Within HSEsol, LuScSi2O7 (C2) (+3.6% biaxial strain in the (100) plane) is found to have a theoretical minimum vertical band gap of 6.506 eV.

Within PBEsol, trigonal mercury zinc telluride (HgZnTe$_{2}$) (P3m1) (remark: doubtful: the gap is so narrow that the bands may be crossed or inverted) is found to have a theoretical minimum vertical band gap of 0.068 eV.

orthorhombic strontium palladium oxide (Sr$_{2}$PdO$_{3}$) (Immm) (+0.75% (100) biaxial strain) was studied in HSE06@PBE, where its theoretical minimum vertical band gap equals 2.140 eV.

tetragonal germanium diselenide (I-42d) (+1.5% uniaxial deformation along [001]) was studied in HSE06, where its theoretical minimum vertical band gap equals 2.576 eV. When unstrained GeSe2 (P21/c) is measured, the band gap is 2.5 eV (crystalline).

monoclinic Cs$_{2}$SiSe$_{3}$ (C2/m) (strained +3.6% in shear between [001] and [010]) was studied in HSE06, where its theoretical minimum vertical band gap equals 3.250 eV.

Within HSE06@PBE, K3Sb (P63/mmc) (+1% biaxial strain in the (0001) plane) is found to have a theoretical minimum vertical band gap of 0.958 eV. As measured, K3Sb (hexagonal, P63/mmc) has a band gap of 1.1 eV (n-type photocathode).

rhombohedral MoSeTe (R3m) (+1.2% (0001) biaxial strain) was studied in GW (G0W0@PBEsol), where its theoretical minimum vertical band gap equals 1.585 eV.

Within PBE0, rhombohedral yttrium indium aluminum oxide (YInAl$_{2}$O$_{6}$) (R32) (-3% (0001) biaxial strain) is found to have a theoretical minimum vertical band gap of 5.012 eV.